Q: What does ωB97M-V//ωB97X-D3(BJ) give for gaseous Fe(CO)2(NO) (name: dicarbonyl(nitrosyl)iron) (remark: a ground state's spin is unsure; spin-contaminated)?
A: The C 2p weight in the excess-electron MO of the relaxed anion is 38 %, the Fe 3d weight in the excess-electron MO of the relaxed anion is 24 %, the O 2p weight in the excess-electron MO of the relaxed anion is 22 %, the N 2p weight in the excess-electron MO of the relaxed anion is 9 %, the proportion of the added electron's orbital lying outside the occupied shells of the free atoms at the optimized anion geometry is 6 % and the RMS radius of the excess-electron orbital in the relaxed anion is 2.0 angstrom.